DFT results

Crystal; Symmetry; Method; Result
Pb2CdO2Cl2; C2/m; HSE06; "computed E_g^dir 3.50 eV; computed band gap with SOC 3.20 eV; computed smallest direct gap including spin–orbit coupling (SOC) 3.37 eV"
Bi2Sn6Se9; Cmcm; HSE06; computed E_g^dir 0.35 eV
ZnMnSn2O6; R3; HSE06; "computed E_g^dir 2.13 eV; computed band gap with SOC 2.13 eV"
ZnTi2O2(PO4)2; Fdd2; HSE06; "computed E_g^dir 4.71 eV; computed band gap with SOC 4.71 eV"